Calculated properties

formula; case; theory; remark; result
Ru(EtCp) adsorbed on Al/Ru-terminated RuAl(110); -; RPBE//rev-vdW-DF2; the same calculation in rev-vdW-DF2 missed its lab check; energy of formation from Ru(s), CH4(g) and H2(g) 7.66 eV
OH adsorbed on Ir(211) precovered with 9.1 CO per nm²; 1.09 nm² cell; optB88-vdW//rev-vdW-DF2; the same calculation in rev-vdW-DF2 missed its lab check on clean surfaces; "reaction energy of formation from gaseous H2O and gaseous H2 0.32 eV; change in adsorption energy relative to the clean surface (positive = weaker binding) 1.03 eV"